ordered Mg0.5Cd0.25Zn0.25Se (#12) by r2SCAN -> mean interatomic distance between selenium and its 6 nearest neighbouring atoms 2.748 Å
BiSbSe3, sheet, two layers, parallel, Se over Sb by HSE06+D3(BJ) (remark: doubtful) -> IP 5.61 eV
ordered CdSe0.5Te0.5 (#115) by PBEsol -> volume 30.8 Å^3/atom
ordered Hf0.5Ti0.5C (#12) by WC -> volume 11.2 Å^3/atom
ordered Cd0.5Hg0.5Se0.25S0.25Te0.5 (#25), 1/1 superlattice by PBEsol -> calculated band gap 0.00 eV
InSe, sheet, 180°-twisted bilayer, Se-on-In stacking by PBEsol+D3(BJ) -> IP 5.51 eV
NaAgIn2Se4 (I-4), 1 + 1 superlattice by r2SCAN -> theoretical density 4.798 g/cc, mean distance to the closest neighbouring atom 2.637 Å, lattice parameter a 6.359 Å, c 11.58 Å, mean interatomic distance between silver and its 4 nearest neighbouring atoms 2.689 Å, mean interatomic distance between sodium and its 4 nearest neighbouring atoms 2.810 Å
S2Se2SnZr (#10), 2/2 superlattice by PBE+D3(BJ) -> mean interatomic distance between sulfur and its 3 nearest neighbouring atoms 2.590 Å, mean interatomic distance between selenium and its 3 nearest neighbouring atoms 2.721 Å
Hf2S2TeSe (P2/m), 2 + 2 superlattice by r2SCAN+D3(BJ) -> theoretical density 6.781 g/cc, mean distance to the closest neighbouring atom 2.611 Å, lattice parameter a 6.439 Å, cell parameter along the b axis 3.717 Å, c 12.85 Å, ∠(a, c) of the conventional cell 91.95 deg
MnFeCoNi2 (Pm), 1 + 1 superlattice by PBE -> theoretical density 8.240 g/cc, mean distance to the closest neighbouring atom 2.472 Å, lattice parameter a 6.245 Å, cell parameter along the b axis 2.589 Å, c 7.384 Å, ∠(a, c) of the conventional cell 104.2 deg
ordered Sn0.5Ge0.5Se0.5Te0.5 (#6) by rVV10 -> conduction-band effective mass 0.21 m₀
Bi2S3, sheet, two layers, parallel, S over Bi by PBEsol+D3(BJ) -> IP 5.87 eV
CoFeNi2Pd2Pt2 (#47), 1/1 superlattice by PBEsol -> magnetic moment per atom 1.03 μ_B/atom
Mg3Zn3S4Se2 (R3), 2 + 2 superlattice by PBEsol -> conduction-band effective mass 0.18 m₀
ordered Sn0.5Ge0.5S0.25Se0.25Te0.5 (#6), 4/4 superlattice by r2SCAN+rVV10 -> calculated band gap 0.37 eV
TaMo (P4/nmm), 2 + 2 superlattice by PBEsol -> mean density of states in a window of roughly ±0.4 eV centred on E_F 0.615 states/eV per atom, direction-averaged Drude plasma frequency 7.624 eV, basal-plane Drude plasma energy ħω_p 7.768 eV, Drude ħω_p (c-axis component) 7.327 eV, direction-averaged ρλ 7.133 10⁻¹⁶ Ω m², in-plane ρλ product 6.827 10⁻¹⁶ Ω m²
SSeW (#187), 4/4 superlattice by r2SCAN -> hole effective mass (harmonic mean over directions) 0.765 m₀
MoSTe, sheet, 180°-twisted bilayer, Te-on-Mo stacking by PBE+D3(BJ) (remark: doubtful) -> vacuum work function 5.89 eV
ScHgInC2 (P-4m2) by r2SCAN (remark: doubtful: it includes the strain energy of another functional's geometry) -> enthalpy of formation 0.80 eV atom⁻¹
Ge2S5SbSc, sheet, bilayer, one layer rotated by 180°, S directly above S by r2SCAN+rVV10 -> lattice parameter a 3.801 Å, mean distance to the closest neighbouring atom 2.625 Å, distance between the outermost atomic planes 28.41 Å, centre-to-centre interlayer spacing 16.01 Å
Al2Ga2NP3 (#8), 2/2 superlattice by PET-OMAD-S (machine-learned potential) -> compression modulus 81 GPa
ordered In0.5Ga0.5S, sheet, 180°-twisted bilayer, S-on-Ga stacking by PET-MAD-S 1.6+D3(BJ) (machine-learned potential) -> bilayer E_bind per unit area 0.306 J m⁻²
SSb2SeTe, sheet by PBEsol+D3(BJ) (remark: doubtful) -> electron affinity (EA) 4.84 eV
GeSSb2Te3, sheet by LDA (remark: doubtful) -> IP 4.73 eV
FeNiPt2 (#123) by MACE-MPA-0 (machine-learned potential) -> volume 13.8 Å^3/atom
ordered Hf0.5Zr0.5TiN (#6), 1/1 superlattice by PET-MAD-S 1.6 (machine-learned potential) -> volume 13.9 Å^3/atom
Co2Cu3Ir2Ni (#3), 1/1 superlattice by PBE -> magnetic moment per atom 0.56 μ_B/atom
InS, sheet, 180°-twisted bilayer, S-on-In stacking by HSE06@PBE -> calculated band gap 2.12 eV
BrClCuLi (#6), 1/1 superlattice by LDA -> Debye temperature from elastic constants 164.4 K
Sc2Ag4MgAl (P4/nmm), 2 + 2 superlattice by PET-OMAD-S (machine-learned potential) -> Hill shear modulus 29.93 GPa, Young's modulus (Voigt–Reuss–Hill average) 80.45 GPa, Poisson's ratio from the Hill-averaged bulk and shear moduli 0.344, longitudinal wave velocity of the polycrystalline aggregate 4.340 km s⁻¹, polycrystalline transverse sound velocity 2.117 km s⁻¹, Debye temperature from elastic constants 271.2 K
ordered PdGe0.5Si0.5 (#26) by PET-MAD-S 1.6 (machine-learned potential) -> volume 15.5 Å^3/atom
Cu2ScGaO4 (P-6m2), 2 + 2 superlattice by MACE-MPA-0 (machine-learned potential) -> enthalpy of formation -1.97 eV atom⁻¹